r²SCAN gives Lu2Si2O7 (Fd-3m) an enthalpy of formation of -3.4 eV per atom.

r²SCAN predicts that monoclinic Ba2HfS5 (barium hafnium sulfide) (#3) has a density of 4.63 g/cm^3, an energy above the convex hull of competing phases of 56 meV atom⁻¹ and a cohesive energy Ec of 5.06 eV per atom.

r2SCAN+rVV10 predicts that triclinic CsRbKSnBS5 (#2) has an incompressibility of 19 GPa.

r²SCAN gives monoclinic K2YTe3 (potassium yttrium telluride) (#10) a volume per atom of 38 Å3/atom.

r²SCAN predicts that the (0001) surface plane of trigonal LiYMgN2 (lithium yttrium magnesium nitride) (#156) (remark: may be polar) has a surface formation energy of 1.3 J/m².

r2SCAN+rVV10 predicts that orthorhombic BaCuScTe3 (barium copper scandium telluride) (#63) has a volume per atom of 29 Å3/atom.

r²SCAN predicts that the (023) surface plane of orthorhombic EuSc4O6 (europium scandium oxide) (#63) has a surface formation energy of 1.3 J/m².

GGA-PBEsol predicts that monoclinic CsCuTeS7 (#4) has an enthalpy of formation of -0.2 eV per atom.

r2SCAN+D4 predicts that tetragonal Ta2Se (tantalum selenide) (#130) has a sliding energy barrier of 0.54 meV/Å^2 and an interlayer sliding barrier (at the harder gap if there are two) of 0.54 meV/Å^2.

r²SCAN gives the (11-20) surface plane of rhombohedral Lu3Bi13O24 (lutetium bismuth oxide) (#146) (remark: perhaps lowered by a distortion) a surface formation energy of 0.5 J/m².

r2SCAN+rVV10 predicts that orthorhombic MnW6ReSe16 (manganese tungsten rhenium selenide) (#38) (remark: the magnetic order is undecided) has a net magnetic moment μ of 0.1 μB/atom.

r²SCAN gives orthorhombic Hf-Os-Au compound Hf12Os9Au5 (#65) an enthalpy of formation of -0.6 eV per atom.

r2SCAN+rVV10 gives monoclinic NaLiMgSiTe4(230) surface (#7) a surface formation energy of 0.4 J/m².

r²SCAN gives the (101) surface of Hg5Ga16Ge3As24 (Pmm2) a surface formation energy of 0.7 J/m².

r²SCAN gives rhombohedral Rb4NaSnWO3F9 (#160) an enthalpy of formation of -2.9 eV per atom.

r²SCAN gives L10 MnGa (#123) an incompressibility of 100 GPa.

r²SCAN predicts that trigonal Zr8B5AsN4 (#164) has a surface energy of the most stable facet and termination in the N-rich limit of 1.48 J/m² and a Φ (lowest-energy face, lowest-energy termination, N-rich limit) of 5.69 eV.

HSE predicts that orthorhombic K2(NO2)(NO3) (#26) has a calculated minimum direct band gap of 4.07 eV.

r²SCAN gives tetragonal Pt-Sn-Bi compound Pt6SnBi (#99) a volume per atom of 18 Å3/atom.

r²SCAN gives Al5Mo7N14 (C2221) a volume per atom of 10 Å3/atom.

derived from a search for surface states (r2SCAN+rVV10) predicts that Mg3Be4Te7 (C2) (remark: may differ on a face or cut of like energy) has a surface-to-bulk band gap ratio (semilocal DFT) of 97 %.

r²SCAN predicts that A15 Nb3Ir has a density of 11.46 g/cm^3, an energy above the convex hull of competing phases of -115 meV atom⁻¹, a cohesive energy Ec of 7.09 eV per atom and a D(EF) of 0.54 per eV per atom. As measured, it has a density of 11.52 g/cm³.

r²SCAN gives NiAs-type TiAs (#194) a net magnetic moment μ of 0.0 μB/atom.

HSE predicts that triclinic CaLa5Si12ON21 (#1) has an enthalpy of formation of -1.5 eV per atom.